DFT results

* amorphous InGaZnO4 (a-InGaZnO4), O atom (bonded to 2 In and 2 Zn; 3.37 Å from the defect) at an O vacancy (charge +2; the missing O was bonded to 2 In, 1 Ga and 1 Zn; nearest metals In at 2.3 Å, In at 2.3 Å, Zn at 2.5 Å, Ga at 2.9 Å and Ga at 3.2 Å): LAK on r2SCAN geometries (remark: such values missed their lab check; a learned potential made the glass) electric quadrupole coupling constant C_Q of the O-17 nucleus 3.04 MHz